[PET-MAD-S 1.6 (machine-learned potential)] Ta5CdSe12 (P31m), far pair (remark: doubtful: it includes the strain energy of another functional's geometry): pair interaction energy (negative = attractive) = -0.295 eV
[DFT-PBEsol] Hf4ZrC4N (R3m), Ti substituting for Zr, 1 in 4: energy of substitution = 0.5 eV